Calculations on a substitutional iron impurity at the silicon site in 3C-carborundum (atoms exchanged with reservoirs of the pure elements) with rev-vdW-DF2 with HSE06 band edges (remark: not checked against measurements) yield an energy of defect formation with the Fermi level at the gap centre of 3.40 eV and an equilibrium charge state for a mid-gap Fermi level of 0.00 e.